Q: What does DFT-LDA give for the (110) facet of germanium (space group P4_2/mnm, No. 136) (9.2 Å thick hydrogen-passivated film) (remark: doubtful: it includes the strain energy of another functional's geometry)?
A: The surface formation energy with respect to the bulk and H2 molecules is 0.182 J m⁻².

Q: What does vdW-DF3-opt1 give for Ca2AuZn4Si3 (space group P-4m2, No. 115)?
A: The near-Fermi-level density of states (DOS, window half-width ≈ 0.4 eV) is 0.262 states/eV per atom.